{"formula": "lone Cu adatom on stepped Ru(0001) at the B step (triangular microfacet)", "xc": "transition-state theory on r2SCAN+rVV10 with PBEsol's prefactor", "remark": "this method missed its lab check on barriers; the program warned about an electronic state; the slab's magnetism may be an artefact", "per-path rate constant for interlayer hopping down the step at 25 °C [s⁻¹]": 190, "per-path rate constant for interlayer hopping down the step at 100 °C [s⁻¹]": 20000, "per-path rate constant for interlayer hopping down the step at 250 °C [s⁻¹]": 3.8e+06, "per-path rate constant for interlayer hopping down the step at 400 °C [s⁻¹]": 7.1e+07}
{"formula": "single Ir adatom at an Ag-substituted B-type step of Ir(111), with every second edge atom replaced by Ag", "xc": "transition-state theory on r2SCAN+rVV10", "remark": "this method missed its lab check on barriers; the adatom is metastable, as it's lower once it enters or rearranges the surface; the added element's arrangement is assumed", "per-path rate constant for interlayer hopping down the step at 25 °C [s⁻¹]": 2.2e-16, "per-path rate constant for interlayer hopping down the step at 100 °C [s⁻¹]": 1e-10, "per-path rate constant for interlayer hopping down the step at 250 °C [s⁻¹]": 0.00028, "per-path rate constant for interlayer hopping down the step at 400 °C [s⁻¹]": 1.0}
{"formula": "isolated copper adatom at an A step on Cu(111)", "xc": "transition-state theory on RPBE with r2SCAN+rVV10's prefactor", "remark": "the same calculation in r2SCAN+rVV10 missed its lab check on barriers", "per-path rate constant for interlayer hopping down the step at 25 °C [s⁻¹]": 13000, "per-path rate constant for interlayer hopping down the step at 100 °C [s⁻¹]": 580000, "per-path rate constant for interlayer hopping down the step at 250 °C [s⁻¹]": 4.4e+07, "per-path rate constant for interlayer hopping down the step at 400 °C [s⁻¹]": 4.9e+08}
{"formula": "single Rh adatom at an Sb-substituted B-type step of Rh(111), with every second edge atom replaced by Sb", "xc": "transition-state theory on RPBE with PBEsol's prefactor", "remark": "the same calculation in r2SCAN+rVV10 missed its lab check on barriers; the adatom is metastable, as it's lower once it enters or rearranges the surface; the added element's arrangement is assumed", "per-path rate constant for interlayer hopping down the step at 25 °C [s⁻¹]": 230, "per-path rate constant for interlayer hopping down the step at 100 °C [s⁻¹]": 21000, "per-path rate constant for interlayer hopping down the step at 250 °C [s⁻¹]": 3.5e+06, "per-path rate constant for interlayer hopping down the step at 400 °C [s⁻¹]": 6.1e+07}
{"formula": "single Al adatom at an A-type step on Al(111) with Ge in every other edge site", "xc": "transition-state theory on r2SCAN+rVV10", "remark": "this method missed its lab check on barriers; the adatom is metastable, as it's lower once it enters or rearranges the surface; the added element's arrangement is assumed", "per-path rate constant for interlayer hopping down the step at 25 °C [s⁻¹]": 1.1e+06, "per-path rate constant for interlayer hopping down the step at 100 °C [s⁻¹]": 2.2e+07, "per-path rate constant for interlayer hopping down the step at 250 °C [s⁻¹]": 6.4e+08, "per-path rate constant for interlayer hopping down the step at 400 °C [s⁻¹]": 4.2e+09}
{"formula": "single Cu adatom at an A step (with a square microfacet) of Co(0001)", "xc": "transition-state theory on RPBE", "remark": "the same calculation in r2SCAN+rVV10 missed its lab check on barriers", "per-path rate constant for interlayer hopping down the step at 25 °C [s⁻¹]": 46000, "per-path rate constant for interlayer hopping down the step at 100 °C [s⁻¹]": 1.5e+06, "per-path rate constant for interlayer hopping down the step at 250 °C [s⁻¹]": 8e+07, "per-path rate constant for interlayer hopping down the step at 400 °C [s⁻¹]": 7.2e+08}
{"formula": "lone molybdenum adatom at a close-packed step on Mo(110) whose edge has ruthenium in every second site", "xc": "transition-state theory on RPBE with r2SCAN+rVV10's prefactor", "remark": "the same calculation in r2SCAN+rVV10 missed its lab check on barriers; the added element's arrangement is assumed", "per-path rate constant for interlayer hopping down the step at 25 °C [s⁻¹]": 2.9e-06, "per-path rate constant for interlayer hopping down the step at 100 °C [s⁻¹]": 0.012, "per-path rate constant for interlayer hopping down the step at 250 °C [s⁻¹]": 150, "per-path rate constant for interlayer hopping down the step at 400 °C [s⁻¹]": 27000}
{"formula": "isolated Cu adatom at a close-packed step edge of W(110)", "xc": "transition-state theory on RPBE with r2SCAN+rVV10's prefactor", "remark": "the same calculation in r2SCAN+rVV10 missed its lab check on barriers", "per-path rate constant for interlayer hopping down the step at 25 °C [s⁻¹]": 410000, "per-path rate constant for interlayer hopping down the step at 100 °C [s⁻¹]": 7.8e+06, "per-path rate constant for interlayer hopping down the step at 250 °C [s⁻¹]": 2.3e+08, "per-path rate constant for interlayer hopping down the step at 400 °C [s⁻¹]": 1.5e+09}